formula	space group	case	experiment	functional	remark	result
CoCu	R-3m	-	-	PBEsol	-	elastic tensor component C12 144.1 GPa; elastic tensor component C13 107.7 GPa; elastic tensor component C33 358.0 GPa; elastic tensor component C44 66.58 GPa; maximum atom-resolved spin moment 1.602 Bohr magnetons; Poisson's ratio (Voigt–Reuss–Hill average) 0.309
CrF6K2Li	Fm-3m	titanium dopant on a chromium site, 1 in every 4 substituted	-	r2SCAN	-	total magnetic moment per cell 10 Bohr magnetons; maximum atom-resolved spin moment 2.843 Bohr magnetons
C3Si7	I-4m2	neutral vacancy on the silicon sublattice (site 3 of 4), supercell size: 50 atoms	-	r2SCAN	-	near-Fermi-level density of states (DOS, window half-width ≈ 0.4 eV) 0.057 states/eV per atom
PoRa (110) surface	Fm-3m	12.9 Å thin film	-	r2SCAN	-	CBM depth below vacuum 2.50 eV
CHf4N4Ti	I4/m	neutral vacancy on the nitrogen sublattice, 30-atom supercell, referenced to the pure elements	-	HSE06	doubtful: it includes the strain energy of another functional's geometry	energy of formation 3.26 eV
Ba2Ag3In6	P-62m	(10-10) surface, 7.4 Å film	-	r2SCAN	-	γ_surf 0.67 J m-2
Al2As5Ga4P	R3	-	-	HSE06	-	calculated widest band gap in the vicinity of the Fermi level 1.672 eV; calculated electronic gap between occupied and empty levels 1.672 eV
Ru2IrO6	-	(0001) film, about 8 Å thick ({111} on the underlying cubic axes), with Se for the outermost O	-	rVV10	-	calculated band gap 0.00 eV
IrNi3Pt3 (0001) surface	R-3	8.6 Å thin film	-	LDA	-	electron work function 5.58 eV
HfIn4O12Sn2	P1	-	-	PBEsol	-	average volume per atom 12.2 Å³/atom
Fe2CoSi	I4/mmm	-	-	PBEsol	-	near-Fermi-level density of states (DOS, window half-width ≈ 0.4 eV) 1.175 states/eV per atom; spin polarization around the Fermi energy -42.46 %; Voigt–Reuss–Hill shear modulus 68.55 GPa; Hill Young's modulus EH 188.4 GPa; maximum atom-resolved spin moment 1.724 Bohr magnetons; ΔE_mix vs. Fm-3m Fe3Si and Fm-3m Co3Si 68.58 meV per atom
OSSb2Se	C2/m	two-dimensional structure, 2 monolayers	-	r²SCAN+D3(BJ)-ATM	-	E_vac − E_VBM 5.34 eV
Hg5Mn2	-	(100)-cut slab, thickness of about 10 Å, with substitution of the outermost Hg by Cd	-	PBEsol	-	net magnetization 1.11 μB/atom
LaOPZn	P4/nmm	-	band gap = 1.5 eV (approximate)	HSEsol+SOC	-	calculated direct band gap 1.372 eV
O5Ta2	Cmmm	gold dopant on a tantalum site, 1 in every 8 substituted	-	r²SCAN+D3(BJ)-ATM	-	substitution energy 13.13 eV
NTi6	P-31m	neutral vacancy on the titanium sublattice, supercell size: 28 atoms	-	SG4	-	near-Fermi-level density of states (DOS, window half-width ≈ 0.4 eV) 1.073 states/eV per atom
In3Ga3SSe5	Cm	sheet, 1 layer	-	LDA	doubtful: it includes the strain energy of another functional's geometry	formation enthalpy -0.50 eV per atom
CaScSe2	R-3m	-	-	HSE06	-	near-Fermi-level density of states (DOS, window half-width ≈ 0.2 eV) 0.387 states/eV per atom; avg. Fermi velocity vF 5.775 10⁵ m/s
Mg6S2SeTe3	P31m	-	-	r2SCAN	-	density ρ 3.273 g/cm^3; average distance from each atom to its closest neighbor 2.558 Å; length of lattice vector a 7.484 Å; c lattice constant 7.026 Å; average distance d_avg from Se to the 4 nearest atoms 2.634 Å; average distance d_avg from S to the 4 nearest atoms 2.514 Å
cubic CaSiO3 perovskite	Pm-3m	Ti substituting for Ca, 1 in 8	-	HSE06	-	calculated electronic gap between occupied and empty levels 3.014 eV; total magnetic moment per cell 2 Bohr magnetons; maximum atom-resolved spin moment 1.717 Bohr magnetons
CuLa3Se7Si	P63	bismuth dopant on a selenium site (site 2 of 3), 1 in every 14 substituted	-	r2SCAN	-	substitution energy 3.54 eV
AgHfZr2	-	(110)-cut slab, thickness of about 9 Å, with substitution of the outermost Zr by Nb	-	PBEsol	-	average distance from each atom to its closest neighbor 2.850 Å; vertical distance between the top and bottom atoms 6.623 Å; distance from a substituent to the closest unsubstituted atom of the slab 2.777 Å
BaLi2SSe2SiTe	Cm	-	-	PET-OMat-S (machine-learned potential)	-	compression modulus 31 GPa
BFe2	I4/mcm	gallium dopant on a boron site, 12.5% Ga-doped	-	PBEsol+DMFT	-	largest screened d-shell local moment in the paramagnetic phase 0.975 Bohr magnetons; instantaneous d-shell moment (maximum over sites) 1.981 Bohr magnetons